Crystal; Symmetry; Case; Functional; Remark; Result
Si(100)-(2×1):F with one F per dimer atom; -; "etch step (*O)(*Si)(*SiF)SiF + F2(g) → (*O)(*Si)SiF2 + *SiF2 (F2 breaking the Si-Si dimer bond; O inserted in one of its back bonds), 1.18 nm² cell"; r2SCAN+rVV10; -; zero-point correction to the reaction energy (from the separated reactants to the product) 0.09 eV
interstitial O in amorphous Ga-Zn oxide (Ga:Zn = 2:1); -; at a site where it rests at charge 0 as a peroxide ion, with O bonded to Ga at 1.96 Å, Zn at 2.02 Å, and O bonded to Zn at 1.98 Å, Ga at 1.98 Å, Fermi level at the conduction band minimum, against ½O2; HSE06 (relaxed in HSE06); "a learned potential made the glass; not checked against measurements, and a related check on crystals missed; one site in one model"; formation energy (charge 0) 1.13 eV
α-cristobalite SiO2(101) surface with a single-silanol density of 4.9 nm⁻²; -; "reaction O-Sb(OEt)2* + H → O-Sb(OEt)* + EtOH (ligand's removal by a hydrogen atom; following O-H* + Sb(OEt)3 → O-Sb(OEt)2* + EtOH; the grafted Sb is bonded to one O of the surface), 1.63 nm² cell"; ωB97M-V//r2SCAN+rVV10; "not checked against measurements; a lower path may exist"; "activation barrier (from the adsorbed state) 0.66 eV; transition-state energy (relative to the separated reactants) 0.70 eV; reverse barrier (from the adsorbed products) 2.31 eV; overall barrier (largest rise from any state to a later one, desorption included) 0.81 eV"
hexagonal Ti3SiC2; No. 194; one O atom captured by the Ti monovacancy, the lowest of the inequivalent Ti sites, O next to 3 Ti, one Si atom moved from its own site to a site of Ti; r2SCAN+rVV10 on rescaled r2SCAN geometries; "not checked against measurements; the lowest interstitial has a host atom off its site, which may take a high barrier to reach; the lone vacancy reconstructs, with one Si atom moved from its own site to a site of Ti"; "binding energy of interstitial O to the vacancy (positive if they attract, without zero-point energy) 1.44 eV; binding energy of interstitial O to the vacancy (positive if they attract, with zero-point energy from r2SCAN) 1.44 eV"